DFT results

We ran r²SCAN on CaRu<sub>2</sub>O<sub>6</sub> (space group P-31m) (temp. 600 K) and found that its median speed (heat carriers along the best direction) is 2.3 km/s and its median lifetime (heat carriers along the best direction) is 3.2 ps.

We ran r²SCAN on CaO (space group P6<sub>3</sub>/mmc) (temp. 600 K) and found that its median speed (heat carriers along the best direction) is 3.8 km/s and its median lifetime (heat carriers along the best direction) is 6.8 ps.

We ran r²SCAN on CaTa2O6 (space group Pnma) (at 600 K) and found that its median speed (heat carriers along the best direction) is 3.1 km/s and its median lifetime (heat carriers along the best direction) is 2.4 ps.

When CoV<sub>2</sub>S<sub>6</sub> (space group C2/m) (temp. 600 K) is calculated with r²SCAN+rVV10, the median speed (heat carriers along the best direction) is 2.7 km/s and the median lifetime (heat carriers along the best direction) is 5.3 ps.

We ran r²SCAN on LaBiO<sub>2</sub>Te (space group I4mm) (temp. 300 K) and found that its median speed (heat carriers along the worst direction) is 1.3 km/s and its median lifetime (heat carriers along the worst direction) is 4.9 ps.

When AlOCl (space group Pmmn) (temp. 300 K) is calculated with r²SCAN+rVV10, the median speed (heat carriers along the best direction) is 4.6 km/s and the median lifetime (heat carriers along the best direction) is 23 ps.

When gamma-MnO(OH) (temp. 300 K) is calculated with r²SCAN+U, the median speed (heat carriers along the best direction) is 3.9 km/s and the median lifetime (heat carriers along the best direction) is 8.2 ps.

When TlAgUSe<sub>3</sub> (space group Cmcm) (temp. 300 K) is calculated with r²SCAN+rVV10, the median speed (heat carriers along the best direction) is 1.1 km/s and the median lifetime (heat carriers along the best direction) is 3.4 ps.

We ran r²SCAN+rVV10 on SiSe<sub>2</sub> (space group P2<sub>1</sub>/c) (temp. 600 K) and found that its median speed (heat carriers along the best direction) is 1.4 km/s and its median lifetime (heat carriers along the best direction) is 6.1 ps.

We ran r²SCAN+U on Ni<sub>3</sub>PtO<sub>2</sub>(BO<sub>3</sub>)<sub>2</sub> (space group C2/m) (temp. 600 K) and found that its median speed (heat carriers along the worst direction) is 2.6 km/s and its median lifetime (heat carriers along the worst direction) is 18 ps.

We ran r²SCAN+rVV10 on WMoTeSeS<sub>2</sub> (space group P3m1) (temp. 300 K) and found that its median speed (heat carriers along the best direction) is 2.4 km/s and its median lifetime (heat carriers along the best direction) is 41 ps.

When CrSe<sub>2</sub> (space group P6<sub>3</sub>/mmc) (temp. 300 K) is calculated with r²SCAN+rVV10, the median speed (heat carriers along the worst direction) is 1.4 km/s and the median lifetime (heat carriers along the worst direction) is 90 ps.

When ThNCl (space group P4/nmm) (temp. 600 K) is calculated with r²SCAN, the median speed (heat carriers along the worst direction) is 1.6 km/s and the median lifetime (heat carriers along the worst direction) is 7.6 ps.

We ran r²SCAN on RbCr<sub>3</sub>S<sub>5</sub> (space group C2/m) (temp. 600 K) and found that its median speed (heat carriers along the best direction) is 2.2 km/s and its median lifetime (heat carriers along the best direction) is 3.1 ps.

When Hf<sub>2</sub>ZrN<sub>4</sub> (space group Cmcm) (temp. 300 K) is calculated with r²SCAN, the median speed (heat carriers along the best direction) is 2.8 km/s and the median lifetime (heat carriers along the best direction) is 6.1 ps.

We ran r²SCAN+rVV10 on In<sub>4</sub>Se<sub>3</sub> (space group Pnnm) (temp. 300 K) and found that its median speed (heat carriers along the worst direction) is 1.1 km/s and its median lifetime (heat carriers along the worst direction) is 19 ps.